{"formula": "rhombohedral ordered Sc0.75Ga0.25N", "sg": "R-3m, rhombohedral", "case": "Ge atom occupying a Ga lattice site (Ge(Ga)), 1 out of 4", "xc": "PBE", "computed widest gap near the Fermi level [eV]": 0.439, "computed gap between filled and empty levels [eV]": 0.000}